Calculated properties

The reaction OH* + MeSO3H → O3SMe* + H2O (MeSO3H = methanesulfonic acid) on amorphous SiO2 with 4.1 OH per 100 Å² of surface (1.45 nm² supercell, gas pressure 10 Pa) was studied in transition-state theory on optB88-vdW//r2SCAN+rVV10 (remark: not checked against measurements; one patch of a glass that a learned potential made; the slab has a lower form), where its Arrhenius activation energy of desorption of the gaseous product (250 °C) equals 0.27 eV and its log10 of the rate constant of desorption of the gaseous product in s⁻¹ (250 °C) equals 12.4. the gas-phase ion-pair formation e⁻ + ZrCp2Cl → ZrCpCl⁺ + Cp⁻ + e⁻ was studied in r2SCAN-D4//ωB97X-D3(BJ) (remark: not checked against measurements), where its thermochemical threshold energy at 0 K equals 9.01 eV. Within r2SCAN + SOC, Ni13Lu4C4 (Cmmm) (at the r2SCAN equilibrium geometry, lattice constants ordered c < a < b) is found to have a ballistic conductance per area (across the (111) plane) of 0.274 ×10¹⁵ S/m². gaseous 1-C6H12 (name: 1-hexene) was studied in ωB97X-D3(BJ), where its least positive Hirshfeld charge on one CH2 group equals -0.02 e, its most positive Hirshfeld charge on one CH2 group equals 0.02 e, its Hirshfeld charge on the CH group equals 0.00 e and its Hirshfeld charge on the CH3 group equals 0.00 e. the transition state in the aqueous cleavage of the Ti-N bond of Ti(NH2)3-NHTi(NH2)3 (a cluster model of a nitrogen-rich nitride of Ti) by water (3 further explicit waters, in pure water, hydrolysis; at this point: Ti-N breaks) was studied in B3LYP-D4/C-PCM, where its Ti-N distance (bond to the leaving group) equals 3.113 Å and its magnitude of the imaginary frequency equals 106 cm-1. Within r2SCAN+rVV10, La-substituted wurtzite AlN (16.7% cation-site substitution) ((0001) epitaxial film, biaxial strain of +3%, alloy modelled by one Al40La8N48 SQS, spatially uniform P reversal passing through hexagonal BN-like layers) (remark: this method missed its lab check; real films switch at far lower fields) is found to have an intrinsic coercive field from the path's steepest slope (forward) of 26.2 MV/cm and an intrinsic coercive field from the path's steepest slope (backward) of 25.2 MV/cm. Within PBEsol ΔSCF on HSE06 geometries, a C atom (bonded to 4 Si at 1.85 to 1.90 Å; 3.2 Å from the defect's centre; 1.4 Å into the 4H-SiC from the interface at the Si face (0001) of 4H-SiC) at Si on C's site (charge 0; 1.1 Å into the 4H-SiC from the interface at the Si face (0001) of 4H-SiC) in a stack of SiO2 on polar 4H-SiC surfaces (remark: atoms' shifts narrowly missed their lab check; one small model of the interface) is found to have a core-level C 1s binding-energy shift (relative to the mean line inside the 4H-SiC without the defect) of -0.08 eV, an initial-state part of the C 1s shift (relative to the mean line inside the 4H-SiC without the defect) of -0.19 eV and a final-state (screening) part of the C 1s shift (relative to the mean line inside the 4H-SiC without the defect) of 0.11 eV. Within PBEsol ΔSCF on r2SCAN+rVV10 geometries, a surface N atom (bonded to 2 Si, and to Hf of the adsorbate; 0.3 Å below the adsorbate-free surface's top heavy atom; one of 3 alike) beside intact adsorbed HfCl4 on clean β-Si3N4(0001) surface (areal coverage of 0.67 per square nanometer) (remark: its lab check passed, but had no case like this; the surface is metastable, as it has a lower form; partly dissociated, with a bond stretched by over 18%) is found to have a core-level N 1s binding energy (from the vacuum level of the adsorbate-free surface, calibrated to one measured line) of 402.54 eV and a core-level N 1s binding-energy shift (relative to the substrate's own line) of -0.27 eV. Within r²SCAN, O_i in a-Ga-Zn-O (Ga:Zn = 1:2) (at a site where it rests at charge 0 as a peroxide ion, with O bonded to Zn at 1.97 Å, Ga at 2.21 Å, Zn at 2.24 Å, and O bonded to Zn at 1.93 Å, Zn at 2.00 Å) (remark: a learned potential made the glass; not checked against measurements, and a related check on crystals missed; the RPA puts such levels lower in energy; one site in one model; includes a lasting rearrangement of the glass) is found to have a transition level below conduction band (0/-2) of 0.92 eV. Within r²SCAN, the F_O defect in a-In-Ga-O (In/Ga = 3/1) (fluoride-type F with three In nearest neighbors (2.20, 2.24, 2.31 Å), defect in the +1 state) (remark: a learned potential made the glass) is found to have a highest harmonic wavenumber of the defect's atoms, with the host held of 376 cm-1 and a Bader charge of that F of -0.80 e. monoclinic (P21/c) HfO2 with Al on 6.25% of the cation sites and compensating vacancies on 1.56% of the O sites (clamped to the polar phase's (111) plane at +1% biaxial strain, in its own lowest orientation, one quasi-random Hf30Al2O63 cell) was studied in r2SCAN+rVV10 (remark: the monoclinic phase is strongly distorted), where its volume per cation site equals 34.92 Å³ and its mean in-plane stress (positive if tensile) equals 4.7 GPa. Within PBEsol + Boltzmann transport with a constant mean free path, ZrPtGa (P-62c) (r2SCAN structure) (remark: the same calculation in r2SCAN missed its lab check; so anisotropic that a polycrystal's value can lie far from the mean) is found to have an ordinary weak-field Hall coefficient at 295 K (negative if electron-like) (field along a) of -8.63 ×10⁻¹⁰ m³/C, an ordinary weak-field Hall coefficient at 295 K (negative if electron-like) (field along c) of -2.46 ×10⁻¹⁰ m³/C and an ordinary weak-field Hall coefficient at 295 K (negative if electron-like) (averaged over directions) of -6.57 ×10⁻¹⁰ m³/C.